Computed values

When LaRh2Si2N in I4/mmm is calculated with HSE, the calculated band gap is 0.0 eV.